DFT results

the gas-phase reaction MoCl4(thf)2 → MoCl4(thf) + THF (thf: tetrahydrofuran) was studied in ωB97M(2)//PBE0-D3(BJ) (remark: this method missed its lab check), where its bond-breaking enthalpy at 298 K equals 79.0 kJ/mol.

An ordered monolayer of the silanetriol C10H7F17O3Si (O-H* + R-Si(OH)3 → O-Si(OH)2R* + H2O, R = 1H,1H,2H,2H-perfluorodecyl) on (0001) plane of low quartz (α-SiO2) with a silanol number of 9.7 OH/nm² (all geminal) was studied in BEEF-vdW on rev-vdW-DF2 geometries (remark: not checked against measurements; the silanes aren't cross-linked; a small difference, which magnifies errors), where its reaction energy ΔEr per molecule inserted into the monolayer (from 2.44 to 3.25 molecules/nm², negative if downhill) equals -0.2 eV.

Within PBE0-D3(BJ) on r2SCAN+rVV10 geometries, the reaction Si-H + H2O → Si-OH + H2 of one molecule with one Si-H bond in a-Si:H with C_H = 10 at.% (simulation cell: H12Si108) (at one 1.5 Å bond picked as typical, with the attacked Si bonded to 2 H and 2 Si, and the leaving H to 1 Si) (remark: not checked against measurements; a learned potential made the glass; some cells of the glass have a lower form) is found to have a relative energy ΔE of the reactant complex (free gas + empty glass = 0) of 0.00 eV.

Within r2SCAN, sulfur trapped by the ruthenium vacancy in ruthenium aluminide (Pm-3m) (7 Ru and 4 Al neighbouring S, after migration of one Al from its own sublattice to that of Ru) (remark: not checked against measurements) is found to have a binding energy Eb between the vacancy and the S interstitial (zero-point vibrations omitted, positive if binding is favourable) of 3.33 eV and an interstitial S–vacancy binding energy including zero-point energy (positive = attractive) of 3.36 eV.

the reaction Al(C2H5)2(Cp)* → Al(C2H5)2* + (Cp)* on Al-terminated θ-CuAl2(001) was studied in harmonic transition-state theory on optB88-vdW//rev-vdW-DF2 (remark: the same calculation in rev-vdW-DF2 missed its lab check on barriers), where its log₁₀ of the forward rate constant kf (s⁻¹) at 200 °C equals 11.4, its log₁₀ of the forward rate constant kf (s⁻¹) at 300 °C equals 11.8, its log₁₀ of the forward rate constant kf (s⁻¹) at 400 °C equals 12.0, its log10 kb (s⁻¹ per site, unit coverages) at 300 °C equals 7.0 and its log10 of the reactive sticking probability at 300 °C equals 0.0.

the aqueous cleavage of the In-O bond of In(OH)2(H2O)-OSn(OH)3 (a cluster model of an oxide of In, Ga, Zn or Sn, such as IGZO or ITO) by water (hydrolysis in pure H₂O, 3 explicit waters in addition to the reactants) was studied in r2SCAN-D4/SMD//B3LYP-D4 (remark: this method missed its lab check; the metal has fewer neighbors than in many solids, so may react far more easily than its film; the metal may hold too few waters; ωB97M-V's barriers on metals are below measured ones; forms with a further bridge, which can be much lower, were left out), where its Gibbs energy of activation at 25 °C taken as the largest increase from the reactants or any preceding minimum equals 29.6 kJ/mol and its log10 of the per-bond transition state theory rate in s⁻¹ at 25 °C in pure H2O equals 7.6.

the product complex of the gas-phase reaction CoCp2 + Si(OH)(NH2)3 → Co(OSi(NH2)3)Cp + CpH (doublet; second reactant: a molecular model of a silanol on nitride; surface modeled: silicon nitride) was studied in PW6B95-D3(BJ)//ωB97X-D3(BJ) (remark: not checked against measurements), where its enthalpy relative to the separated reactants at 298 K equals 36.3 kJ/mol.

Within B2GP-PLYP-D3(BJ)//ωB97X-D3(BJ), gaseous Zn(vinyl)2 (name: divinylzinc) (remark: not checked against measurements; the ion is at best metastable) is found to have an electron affinity E(optimized neutral) − E(optimized anion) of -0.37 eV and a negative-ion vertical detachment energy of 0.42 eV.

Substitutional copper on the hafnium site in hafnium diboride (P6/mmm) was studied in r2SCAN, where its QTAIM atomic charge q(Cu) equals 0.42 e, its magnetic moment on the Cu atom equals 0.0 μB, its trace of the relaxation volume tensor equals -1.4 Å^3, its nearest Cu–B separation equals 2.25 Å and its nearest Cu–Hf separation equals 2.72 Å.

Within r2SCAN, an O atom (neighbours Zn at 1.94 Å (which has 4 O), Zn at 1.99 Å (4 O), Zn at 2.00 Å (4 O), Zn at 2.00 Å (4 O)) in amorphous Ga-Zn oxide (Ga:Zn = 1:2) (defect-free, quenched sample 2) (remark: not checked against measurements; a learned potential made the glass) is found to have an initial-state O 1s core-level binding energy shift relative to the O average in the defect-free film of 0.12 eV.

Within rev-vdW-DF2//r2SCAN+rVV10, the reaction Ti(NMe2)4 → Ti(NMe2)3* + NMe2* (Ti(NMe2)4 = tetrakis(dimethylamido)titanium) on clean Ru(0001) (1.01 nm² surface unit cell) (remark: r2SCAN+rVV10 missed its lab check on barriers; crowded by its periodic images) is found to have an ETS − EIS, with the adsorbed state as initial state (IS) of 0.71 eV.

Within scalar-relativistic PBE0, a pair of neutral O and I atoms in vacuum (lowest potential curve found, separated-atom asymptote set to zero) (remark: not checked against measurements) is found to have an interaction potential at an internuclear distance of 0.2 Å of 7801.4 eV, an interaction potential at an internuclear distance of 0.25 Å of 4808.8 eV, an interaction potential at an internuclear distance of 0.3 Å of 3168.6 eV, an interaction potential at an internuclear distance of 0.35 Å of 2208.1 eV, an interaction potential at an internuclear distance of 0.4 Å of 1591.0 eV and an interaction potential at an internuclear distance of 0.45 Å of 1160.4 eV.